Calculated properties

| formula | case | theory | remark | standard reduction potential on the SHE scale [V] |
|---|---|---|---|---|
| the aqueous half-reaction [Au(OH)2(H2O)2]⁺ + 2 H⁺ + 2 e⁻ ⇌ [Au(H2O)2]⁺ + 2 H2O | - | ωB97M-V/SMD//B3LYP-D4 with 12 explicit outer waters plus a DLPNO-CCSD(T) correction found without them | the method's mean absolute error on like measurements is 0.09 V | 1.26 |
| aqueous half-reaction [Ru(OH)5(H2O)]⁻ + H⁺ + e⁻ ⇌ [Ru(OH)4(H2O)2]⁻ | - | PBE0-D3(BJ)/SMD//B3LYP-D4 with 12 explicit outer waters | the method's mean absolute error on like measurements is 0.19 V | 0.53 |
| the aqueous half-reaction [SbCl(OH)5]⁻ + 2 H⁺ + 2 e⁻ ⇌ [SbCl(OH)3]⁻ + 2 H2O | - | PBE0-D3(BJ)/SMD//B3LYP-D4 with no outer waters | the same calculation in ωB97M-V/SMD missed its lab check; the method's mean absolute error on like measurements is 0.38 V | 0.66 |
| aqueous half-reaction [Ru(C2H3O2)(H2O)5]²⁺ + e⁻ ⇌ [Ru(C2H3O2)(H2O)5]⁺ | ligand, in any protonation state: acetate | PBE0-D3(BJ)/SMD//B3LYP-D4 with 12 explicit outer waters | the method's mean absolute error on like measurements is 0.19 V; a structure keeps a stray imaginary mode | 0.05 |
| the aqueous half-reaction [Cu(CH4N2S)(H2O)5]²⁺ + e⁻ ⇌ [Cu(CH4N2S)(H2O)3]⁺ + 2 H2O | ligand, in any protonation state: thiourea | r²SCAN-D4/SMD//B3LYP-D4 with 12 explicit outer waters | the method's mean absolute error on like measurements is 0.30 V | 0.39 |
| 2H⁺/2e⁻ reduction of [SnF2(OH)3(H2O)]⁻ to [SnF2(OH)]⁻ and 3 H2O in water | - | ωB97M-V/SMD//B3LYP-D4 with 12 explicit outer waters plus a DLPNO-CCSD(T) correction found without them | the method's mean absolute error on like measurements is 0.09 V | 0.08 |
| the aqueous half-reaction [Cu(C3H6NO3)(H2O)4]⁺ + e⁻ ⇌ [Cu(C3H6NO3)(H2O)2] + 2 H2O | ligand, in any protonation state: L-serinate | PBE0-D3(BJ)/SMD//B3LYP-D4 with no outer waters and a literature proton hydration energy | the same calculation in ωB97M-V/SMD missed its lab check; the method's mean absolute error on like measurements is 0.38 V; a structure keeps a stray imaginary mode | 0.02 |
| aqueous half-reaction [Fe(C5H7O2)(H2O)4]²⁺ + e⁻ ⇌ [Fe(C5H7O2)(H2O)4]⁺ | ligand, in any protonation state: acetylacetonate | PBE0-D3(BJ)/SMD//B3LYP-D4 with no outer waters and a literature proton hydration energy | the same calculation in ωB97M-V/SMD missed its lab check; the method's mean absolute error on like measurements is 0.38 V | 0.94 |
| reduction half-reaction [MoO2(OH)(H2O)3]⁺ + H⁺ + e⁻ ⇌ [MoO(OH)2(H2O)3]⁺ in aqueous solution | - | ωB97M-V/C-PCM//B3LYP-D4 with no outer waters | the same calculation in ωB97M-V/SMD missed its lab check | 0.41 |
| the aqueous half-reaction [Co(NH3)4(H2O)2]³⁺ + e⁻ ⇌ [Co(NH3)4(H2O)2]²⁺ | - | ωB97M-V/SMD//B3LYP-D4 with 12 explicit outer waters | the method's mean absolute error on like measurements is 0.19 V | 0.80 |
| aqueous half-reaction [Pd(OH)4(H2O)2] + 2 H⁺ + 2 e⁻ ⇌ [Pd(OH)2(H2O)2] + 2 H2O | - | r²SCAN-D4/SMD//B3LYP-D4 with no outer waters | the same calculation in ωB97M-V/SMD missed its lab check; the method's mean absolute error on like measurements is 0.26 V | 1.12 |
| aqueous half-reaction [MoO2F2(OH)(H2O)]⁻ + H⁺ + e⁻ ⇌ [MoOF2(OH)2]⁻ + H2O | - | r²SCAN-D4/SMD//B3LYP-D4 with 12 explicit outer waters | the method's mean absolute error on like measurements is 0.30 V | -0.07 |
| the aqueous half-reaction [Sn(OH)(H2O)5]³⁺ + 2 e⁻ ⇌ [Sn(OH)(H2O)3]⁺ + 2 H2O | - | PBE0-D3(BJ)/SMD//B3LYP-D4 with 12 explicit outer waters | the method's mean absolute error on like measurements is 0.19 V | 0.30 |
| aqueous half-reaction [MoOCl2(H2O)3] + e⁻ ⇌ [MoCl2(OH)2(H2O)2]⁻ | - | r²SCAN-D4/SMD//B3LYP-D4 with no outer waters and a literature proton hydration energy | the same calculation in ωB97M-V/SMD missed its lab check; the method's mean absolute error on like measurements is 0.26 V | -0.45 |
| aqueous half-reaction [Pd(OH)2(H2O)4]²⁺ + 2 e⁻ ⇌ [Pd(OH)2(H2O)2] + 2 H2O | - | LC-ωPBE-D3(BJ)/SMD//B3LYP-D4 with no outer waters and a literature proton hydration energy | the same calculation in ωB97M-V/SMD missed its lab check; the method's mean absolute error on like measurements is 0.44 V | 1.82 |
| aqueous half-reaction [MoOF4(HF)] + e⁻ ⇌ [MoF5(OH)]⁻ | - | PBE0-D3(BJ)/SMD//B3LYP-D4 with no outer waters and a literature proton hydration energy | the same calculation in ωB97M-V/SMD missed its lab check; the method's mean absolute error on like measurements is 0.38 V | 0.79 |